Zr5In2Si2 (space group Cmce)
functional: r2SCAN
formation energy: -0.6 eV per atom

Hf4CN3 (space group R-3m)
functional: r2SCAN
formation energy: -1.7 eV per atom

Ca5 Ga1 Zn4 (space group P4/mmm, no. 123)
functional: r2SCAN
formation energy: -0.3 eV per atom

Fr2 Ge1 P2 (space group Ibam, no. 72)
functional: r2SCAN+rVV10
formation energy: -0.5 eV per atom

Fe1 Mn3 Pt12 (space group P4/mmm, no. 123)
functional: r2SCAN
formation energy: -0.5 eV per atom

Ba2 N1 Ni1 Pd1 (space group P4/mmm, no. 123)
functional: r2SCAN
formation energy: -0.5 eV per atom

Eu1 I4 O12 Pd1 (space group P1, no. 1)
functional: r2SCAN
formation energy: -0.7 eV per atom

HoIn (space group Pm-3m)
functional: r2SCAN
formation energy: -0.6 eV per atom

Au2 Ge3 (space group P6_3/mmc, no. 194)
functional: r2SCAN
formation energy: 0.2 eV per atom

Rh2 Sc2 Zn1 (space group Immm, no. 71)
functional: r2SCAN
formation energy: -0.8 eV per atom

Pd9Au2Sb (space group P4/mmm)
functional: r2SCAN
formation energy: -0.2 eV per atom

Ag2 I4 K1 Tl1 (space group I222, no. 23)
functional: r2SCAN+rVV10
formation energy: -0.7 eV per atom